Simulation summary

Compound, Symmetry, Method, Remark, Result, lab value
SrGe₂F₆, "C2/m, No. 12", hybrid DFT (HSE06), -, electronic dielectric constant 2.54; n 1.59; Δn 0.141; normal-incidence reflectivity from ε_∞ 0.052; electronic polarisability 11.7 Å³ per formula unit, -
MnPt3O6, Cmmm, r2SCAN+U and PBEsol+U, -, electronic dielectric constant 13.5; ionic contribution to the dielectric constant 4.65; n 3.68; Δn 0.988; normal-incidence reflectivity from ε_∞ 0.328; electronic polarisability 22.0 Å³ per formula unit, -
BaSnS3, Pnma, r2SCAN and r2SCAN+rVV10, -, electronic dielectric constant 6.81; ionic contribution to the dielectric constant 8.85; n 2.61; Δn 0.201; normal-incidence reflectivity from ε_∞ 0.199; electronic polarisability 19.2 Å³ per formula unit, -
GaAlO₃, "Pna2₁, No. 33", DFT (r2SCAN), -, electronic dielectric constant 3.43; ionic contribution to the dielectric constant 11.1; n 1.85; Δn 0.030; normal-incidence reflectivity from ε_∞ 0.089; electronic polarisability 5.09 Å³ per formula unit, -
Zn₂AlO₂N, "Cmc2₁, No. 36", hybrid DFT (HSE06), -, electronic dielectric constant 3.86; n 1.96; Δn 0.018; normal-incidence reflectivity from ε_∞ 0.106; electronic polarisability 7.88 Å³ per formula unit, -
SrBi6O4(PO4)4, P-1, hybrid DFT (HSE06), -, electronic dielectric constant 3.99; n 2.00; Δn 0.057; normal-incidence reflectivity from ε_∞ 0.111; electronic polarisability 50.8 Å³ per formula unit, -
LiHoP4O12, C2/c, hybrid DFT (HSE06), -, electronic dielectric constant 2.55; n 1.60; Δn 0.020; normal-incidence reflectivity from ε_∞ 0.053; electronic polarisability 17.8 Å³ per formula unit, -
SiH, P-3m1, hybrid DFT (HSE06), -, electronic dielectric constant 5.58; n 2.36; Δn 0.783; normal-incidence reflectivity from ε_∞ 0.164; electronic polarisability 4.67 Å³ per formula unit, -
Mg₁₄ZnNiO₁₆, "P4/mmm, No. 123", hybrid DFT (HSE06), -, electronic dielectric constant 3.17; n 1.78; Δn 0.015; normal-incidence reflectivity from ε_∞ 0.079; electronic polarisability 29.8 Å³ per formula unit, -
KHgF₃, "Pm3̄m, No. 221", DFT (r2SCAN), has imaginary modes, electronic dielectric constant 2.67; n 1.63; Δn 0.000; normal-incidence reflectivity from ε_∞ 0.058; electronic polarisability 7.86 Å³ per formula unit; highest longitudinal-optic (LO) polar mode frequency 464 cm-1, -
C₂₂H₂₄CuN₄O₄, "P1̄, No. 2", r2SCAN+rVV10 and HSE06, -, electronic dielectric constant 2.69; ionic contribution to the dielectric constant 0.62; n 1.64; Δn 0.226; normal-incidence reflectivity from ε_∞ 0.059; electronic polarisability 42.8 Å³ per formula unit, -
LaY₁₅O₂₄, "C2, No. 5", hybrid DFT (HSE06), -, electronic dielectric constant 3.57; n 1.89; Δn 0.002; normal-incidence reflectivity from ε_∞ 0.095; electronic polarisability 66.7 Å³ per formula unit, -
Nb-1212 (Sr₂GdCu₂NbO₈), "I4/mcm, No. 140", hybrid DFT (HSE06), -, electronic dielectric constant 4.78; n 2.19; Δn 0.158; normal-incidence reflectivity from ε_∞ 0.138; electronic polarisability 23.1 Å³ per formula unit, -
Ba₂(O₂)F₆, "P1̄, No. 2", hybrid DFT (HSE06), -, electronic dielectric constant 3.11; n 1.76; Δn 0.766; normal-incidence reflectivity from ε_∞ 0.077; electronic polarisability 17.0 Å³ per formula unit, -
double perovskite Ba₂MgMoO₆, -, hybrid DFT (HSE06), -, electronic dielectric constant 4.31; n 2.08; Δn 0.000; normal-incidence reflectivity from ε_∞ 0.122; electronic polarisability 16.6 Å³ per formula unit, -
copper tetracyanonickelate, "Cmcm, No. 63", hybrid DFT (HSE06), -, electronic dielectric constant 3.07; n 1.75; Δn 0.322; normal-incidence reflectivity from ε_∞ 0.075; electronic polarisability 14.1 Å³ per formula unit, -
Sr₅Mo₂N₇, "P1̄, No. 2", hybrid DFT (HSE06), -, electronic dielectric constant 5.04; n 2.25; Δn 0.132; normal-incidence reflectivity from ε_∞ 0.147; electronic polarisability 34.2 Å³ per formula unit, -
AgMg2AlSe4, I-42m, hybrid DFT (HSE06), -, electronic dielectric constant 4.95; n 2.23; Δn 0.048; normal-incidence reflectivity from ε_∞ 0.144; electronic polarisability 27.3 Å³ per formula unit, -
SrNiF₄, "Cmc2₁, No. 36", hybrid DFT (HSE06), -, electronic dielectric constant 2.28; n 1.51; Δn 0.038; normal-incidence reflectivity from ε_∞ 0.041; electronic polarisability 5.74 Å³ per formula unit, -
BaTeS₃, "Pna2₁, No. 33", r2SCAN and r2SCAN+rVV10, -, electronic dielectric constant 6.58; ionic contribution to the dielectric constant 5.90; n 2.57; Δn 0.125; normal-incidence reflectivity from ε_∞ 0.193; electronic polarisability 22.1 Å³ per formula unit, -
Bi₃AlO₆, "Cmc2₁, No. 36", DFT (r2SCAN), has imaginary modes, electronic dielectric constant 5.56; n 2.36; Δn 0.041; normal-incidence reflectivity from ε_∞ 0.164; electronic polarisability 21.5 Å³ per formula unit; highest longitudinal-optic (LO) polar mode frequency 796 cm-1, -
NaInW2O8, P2/c, DFT (r2SCAN), -, electronic dielectric constant 4.00; ionic contribution to the dielectric constant 7.84; n 2.00; Δn 0.238; normal-incidence reflectivity from ε_∞ 0.111; electronic polarisability 17.7 Å³ per formula unit, -
BaLaNiNbO₆, "P1, No. 1", r2SCAN+U and HSE06, -, electronic dielectric constant 4.68; ionic contribution to the dielectric constant 26.8; n 2.16; Δn 0.035; normal-incidence reflectivity from ε_∞ 0.135; electronic polarisability 17.2 Å³ per formula unit, -
CaY2S4, Pnma, DFT (r2SCAN), -, electronic dielectric constant 5.54; ionic contribution to the dielectric constant 9.18; n 2.35; Δn 0.101; normal-incidence reflectivity from ε_∞ 0.163; electronic polarisability 23.9 Å³ per formula unit, -
CaHf(PO4)2, C2/m, hybrid DFT (HSE06), -, electronic dielectric constant 2.79; n 1.67; Δn 0.024; normal-incidence reflectivity from ε_∞ 0.063; electronic polarisability 14.0 Å³ per formula unit, -
Ba2TeSe, R-3m, r2SCAN and r2SCAN+rVV10, -, electronic dielectric constant 5.14; ionic contribution to the dielectric constant 6.51; n 2.27; Δn 0.007; normal-incidence reflectivity from ε_∞ 0.150; electronic polarisability 21.8 Å³ per formula unit, -
Cu2AlBS4, I-4, hybrid DFT (HSE06), -, electronic dielectric constant 6.10; n 2.47; Δn 0.023; normal-incidence reflectivity from ε_∞ 0.179; electronic polarisability 19.4 Å³ per formula unit, -
CuAlCr4S8, F-43m, hybrid DFT (HSE06), -, electronic dielectric constant 7.85; n 2.80; Δn 0.000; normal-incidence reflectivity from ε_∞ 0.225; electronic polarisability 40.7 Å³ per formula unit, -
BaMg₃TiN₄, "Cm, No. 8", hybrid DFT (HSE06), -, electronic dielectric constant 5.55; n 2.36; Δn 0.067; normal-incidence reflectivity from ε_∞ 0.163; electronic polarisability 18.0 Å³ per formula unit, -
LaAg3S3, R-3, DFT (r2SCAN), -, electronic dielectric constant 6.97; ionic contribution to the dielectric constant 8.01; n 2.64; Δn 0.067; normal-incidence reflectivity from ε_∞ 0.203; electronic polarisability 25.5 Å³ per formula unit, -
silver sulphate, "I4̄2m, No. 121", DFT (r2SCAN), -, electronic dielectric constant 3.12; ionic contribution to the dielectric constant 7.39; n 1.77; Δn 0.018; normal-incidence reflectivity from ε_∞ 0.077; electronic polarisability 10.4 Å³ per formula unit, Ag2SO4 (Fddd): refractive index = 1.758
PdSeS, "P2₁2₁2₁, No. 19", hybrid DFT (HSE06), -, electronic dielectric constant 10.5; n 3.25; Δn 1.098; normal-incidence reflectivity from ε_∞ 0.280; electronic polarisability 11.2 Å³ per formula unit, -